Crystal, Space group, Case, Theory, Result
AlCd₂NaTe₄, "I-42m, #121", -, HSE06 hybrid DFT, enthalpy of formation -0.69 eV/atom
Al₄IrCaSi₂, "P4/mmm, #123", under +2.4% shear between [100] and [001], SOGGA, N(E) within ~0.2 eV of EF 0.202 states/eV per atom; elastic strain energy 1.967 meV atom⁻¹; shear stress 1.480 GPa
Pd₈Mn, "I4/mmm, #139", ε_biax = -1.5% in the (110) plane, r2SCAN meta-GGA, out-of-plane strain ε⊥ for the (110) orientation 2.053 %
TiHfP, "P-62m, #189", -0.5% uniaxial deformation along [11-20], r2SCAN meta-GGA, volume per atom 15.9 Å3/atom
Zr₂Al₂TeSe, "P4mm, #99", -, HSE06 hybrid DFT, N(E) within ~0.2 eV of EF 0.496 states/eV per atom
In₂BaB₂O₇, "Cmcm, #63", -, r²SCAN-L, hole effective mass mh* harmonically averaged over directions 2.224 m_0
CoCu₂Sr₂O₂S₂, "I4/mmm, #139", -, HSE06 hybrid DFT, magnetization M 0.30 Bohr magnetons per atom
Cu₂Ge₂PBi₃, "C2, #5", -, WC, theoretical electronic band gap 0.00 eV